DFT results

[DFT-r2SCAN] ScOs4Si2 (P42/mnm): mass density = 13.56 g/cm3, atomization energy per atom = 6.96 eV atom⁻¹, Fermi-level density of states = 0.52 per eV per atom
[DFT-r2SCAN] ordered Sn0.125Ge0.875 (No. 186): mass density = 5.35 g/cm3, formation energy with respect to competing phases = 40 meV atom⁻¹, atomization energy per atom = 3.75 eV atom⁻¹
[r2SCAN+rVV10] BaSrSn2Se4 (No. 3): mass density = 5.13 g/cm3, formation energy with respect to competing phases = 78 meV atom⁻¹, atomization energy per atom = 4.09 eV atom⁻¹
[DFT-r2SCAN] Ca3Pt (No. 194): mass density = 4.62 g/cm3, formation energy with respect to competing phases = 158 meV atom⁻¹, atomization energy per atom = 3.47 eV atom⁻¹, Fermi-level density of states = 0.91 per eV per atom
[r2SCAN+U] NaAl7Cr7Sb8TeO48 (Cmm2): mass density = 5.55 g/cm3, formation energy with respect to competing phases = 57 meV atom⁻¹
[DFT-r2SCAN] NiGe2 (No. 225): mass density = 7.38 g/cm3, formation energy with respect to competing phases = 59 meV atom⁻¹, atomization energy per atom = 4.24 eV atom⁻¹, Fermi-level density of states = 0.34 per eV per atom
[r2SCAN+rVV10] GaCl3 (P-31m): mass density = 3.18 g/cm3, formation energy with respect to competing phases = -259 meV atom⁻¹, atomization energy per atom = 3.11 eV atom⁻¹; vs lab value: GaCl3 (phase not stated): density = 2.47 g/cm³ (solid), cohesive energy = 2.97 eV per atom (heats of formation)
[r2SCAN+rVV10] Sc2CI2 (P321), no spin: mass density = 5.00 g/cm3, atomization energy per atom = 4.91 eV atom⁻¹
[DFT-r2SCAN] Co9Ge2Si (No. 71): mass density = 8.76 g/cm3, formation energy with respect to competing phases = 23 meV atom⁻¹, atomization energy per atom = 4.67 eV atom⁻¹, Fermi-level density of states = 0.45 per eV per atom
[DFT-r2SCAN] LiGe2SiP3 (No. 26): mass density = 3.22 g/cm3, formation energy with respect to competing phases = -1 meV atom⁻¹, atomization energy per atom = 3.74 eV atom⁻¹
[DFT-r2SCAN] Hf4Tl3C2 (No. 187): mass density = 13.18 g/cm3, formation energy with respect to competing phases = 50 meV atom⁻¹, atomization energy per atom = 5.81 eV atom⁻¹, Fermi-level density of states = 0.28 per eV per atom
[DFT-r2SCAN] Ti2Fe2NiSi (Cmcm): mass density = 6.39 g/cm3, atomization energy per atom = 5.15 eV atom⁻¹, Fermi-level density of states = 0.785 per eV per atom
[DFT-r2SCAN] Mg4TiGe3As8 (No. 81): mass density = 4.02 g/cm3, formation energy with respect to competing phases = 85 meV atom⁻¹, atomization energy per atom = 3.29 eV atom⁻¹
[DFT-r2SCAN] MnTa3O6 (C2/m): mass density = 9.87 g/cm3, formation energy with respect to competing phases = 33 meV atom⁻¹, atomization energy per atom = 7.00 eV atom⁻¹, Fermi-level density of states = 0.25 per eV per atom
[r2SCAN+rVV10] Ba2LaCu4 (No. 166): mass density = 5.60 g/cm3, formation energy with respect to competing phases = 12 meV atom⁻¹, atomization energy per atom = 3.69 eV atom⁻¹, Fermi-level density of states = 0.63 per eV per atom
[DFT-r2SCAN] ordered CoSe0.375S1.625 (No. 146): mass density = 5.32 g/cm3, formation energy with respect to competing phases = 18 meV atom⁻¹, atomization energy per atom = 3.91 eV atom⁻¹, Fermi-level density of states = 0.30 per eV per atom
[DFT-r2SCAN] Mn13Si2 (No. 2): mass density = 6.50 g/cm3, formation energy with respect to competing phases = 80 meV atom⁻¹, atomization energy per atom = 3.49 eV atom⁻¹, Fermi-level density of states = 0.64 per eV per atom
[DFT-r2SCAN] Mn2FeRh3Sb2 (P-4m2): mass density = 9.97 g/cm3, formation energy with respect to competing phases = 96 meV atom⁻¹, atomization energy per atom = 4.42 eV atom⁻¹, Fermi-level density of states = 0.25 per eV per atom
[DFT-r2SCAN] GdLuAl2O6 (No. 31): mass density = 7.88 g/cm3, formation energy with respect to competing phases = 11 meV atom⁻¹, atomization energy per atom = 6.84 eV atom⁻¹
[r2SCAN+rVV10] Sr3Po2Br2 (No. 166): mass density = 5.21 g/cm3, formation energy with respect to competing phases = 38 meV atom⁻¹, atomization energy per atom = 3.96 eV atom⁻¹
[DFT-r2SCAN] Al4SiCN4 (No. 160): mass density = 3.26 g/cm3, atomization energy per atom = 5.92 eV atom⁻¹
[DFT-PBEsol] CsLaRu4As4 (No. 123): mass density = 7.67 g/cm3, formation energy with respect to competing phases = -5 meV atom⁻¹, Fermi-level density of states = 0.42 per eV per atom
[DFT-r2SCAN] Ni7Pd3Au2 (No. 2): mass density = 11.92 g/cm3, formation energy with respect to competing phases = 97 meV atom⁻¹, atomization energy per atom = 4.25 eV atom⁻¹, Fermi-level density of states = 0.76 per eV per atom
[DFT-r2SCAN] CaLa2S4 (No. 122): mass density = 4.49 g/cm3, formation energy with respect to competing phases = 14 meV atom⁻¹, atomization energy per atom = 5.59 eV atom⁻¹; vs lab value: CaLa2S4 (Th3P4 type, I-43d): density = 4.52 g/cm³ (X-ray)
[r2SCAN+rVV10] NaAg3Ge4Si3S12 (No. 161): mass density = 3.58 g/cm3, atomization energy per atom = 3.93 eV atom⁻¹
[DFT-r2SCAN] GdBiO3 (No. 40): mass density = 7.56 g/cm3, formation energy with respect to competing phases = 53 meV atom⁻¹, atomization energy per atom = 5.45 eV atom⁻¹
[DFT-r2SCAN] Hf2(CN2)N2 (No. 164): mass density = 8.21 g/cm3, formation energy with respect to competing phases = -41 meV atom⁻¹, atomization energy per atom = 6.94 eV atom⁻¹
[DFT-HSE06] Sr2GeAs2TeO12 (No. 12): mass density = 5.11 g/cm3, formation energy with respect to competing phases = 19 meV atom⁻¹
[DFT-r2SCAN] Ru2TaIn (No. 225): mass density = 13.05 g/cm3, formation energy with respect to competing phases = -80 meV atom⁻¹, atomization energy per atom = 6.15 eV atom⁻¹
[r2SCAN+U] Li15W4O20 (No. 2): mass density = 5.37 g/cm3, formation energy with respect to competing phases = 40 meV atom⁻¹
[DFT-r2SCAN] Cu2TiTeS2 (P-3m1): mass density = 5.25 g/cm3, formation energy with respect to competing phases = 171 meV atom⁻¹, atomization energy per atom = 4.10 eV atom⁻¹, Fermi-level density of states = 0.53 per eV per atom
[DFT-r2SCAN] GdMg11TiSi11O36 (Pm): mass density = 4.44 g/cm3, formation energy with respect to competing phases = 266 meV atom⁻¹, atomization energy per atom = 5.86 eV atom⁻¹